With ωB97M(2) with measured sublimation enthalpies, we obtain for the reaction AlH3(N(CH3)3)(g) + MoO2I2(g) → Mo(s) + 1/2 AlI3(g) + 1/2 AlI(g) + HCN(g) + 2 CO(g) + 11/2 H2(g) (remark: the same calculation in ωB97M-V missed its lab check) a change in enthalpy on reaction, ΔH, at 298 K of 3.45 eV. Calculations on the reaction Ru(Me-amd)2(CO)2(g) + 2 AlH3(N(CH3)3)(g) → Ru(s) + 2 AlH2(Me-amd)(g) + 2 N(CH3)3(g) + 2 CO(g) + H2(g) (Me-amd: N,N'-dimethylacetamidinate) with ωB97M-V with measured sublimation enthalpies (remark: this method missed its lab check) yield a change in enthalpy on reaction, ΔH, at 298 K of -0.72 eV. Calculations on the reaction Rh(acac)(CO)2(g) + 1/2 BH3(g) → Rh(s) + 1/2 BH2OC(CH3)(CHC(CH3)(O))(g) + 2 CHCOH(g) + 1/2 CO2(g) (acac: acetylacetonate) with ωB97M-V with measured sublimation enthalpies (remark: this method missed its lab check) yield a change in enthalpy on reaction, ΔH, at 298 K of 3.34 eV. Calculations on the reaction Ir(CH2CHCHCH2)Cp(g) + 47/2 O3(g) → Ir(s) + 9 CO2(g) + 47/2 O2(g) + 11/2 H2O(g) with ωB97M-V with measured sublimation enthalpies (remark: this method missed its lab check) yield a change in enthalpy on reaction, ΔH, at 298 K of -96.66 eV.